Calculations on O interstitial near the amorphous La2O3/amorphous SiO2 interface (a-La2O3, 5.3 Å from interface 1, neighbours 3 La + 1 O at q = +2, 4 La at q = -2, E_F = VBM of a-La2O3, μ from the O2 molecule) with HSE06 hybrid DFT (remark: one site in one model; not checked against measurements) yield a formation energy, charge state +2 of -2.85 eV, a formation energy, charge state +1 of -0.96 eV and a formation energy, charge state 0 of -0.25 eV.

Calculations on SiCl/Si-terminated NbSi2(10-12) with an N precoverage of 3.9 nm⁻² (A = 1.53 nm²) with optB88-vdW//rev-vdW-DF2 (remark: the same calculation in rev-vdW-DF2 missed its lab check on clean surfaces; the surface itself rearranges; the layer has a lower arrangement that the search missed; the search may have missed a lower arrangement of the layer) yield a formation energy taking SiH4(g), HCl(g) and H2(g) as reference states of -1.31 eV and a change in adsorption energy relative to the clean surface (positive = weaker binding) of 0.25 eV.